Simulation summary

PBEsol on HSE06 geometries predicts that a Sn–N defect pair (Sn_{Si}–N_{Si}) in diamond cubic Si (Fd3̄m, No. 227) (charge 0, spin 1/2, about C3v symmetry, nucleus: Si with 1 N at 1.87 Å and 3 Si at 2.36 to 2.43 Å, 3.61 Å from the atom with the most spin, mean of 3 alike) (remark: the isotropic part lacks core polarization) has an isotropic ²⁹Si hyperfine coupling a of 2.28 MHz and an axial ²⁹Si hyperfine coupling b (A∥ = a + 2b) of -2.04 MHz.